First-principles data

Formula, Space group, Theory, Result
La2MgGe2, P4/mbm, r2SCAN+rVV10, density 5.75 g/cc; signed distance to the hull of all other phases (positive above) -30 meV per atom; energy of cohesion 4.54 eV/atom; density of states at the Fermi level 0.34 per eV per atom
TaMoSe4, P-6m2, optB86b-vdW, density 7.70 g/cc; signed distance to the hull of all other phases (positive above) 18 meV per atom; density of states at the Fermi level 0.50 per eV per atom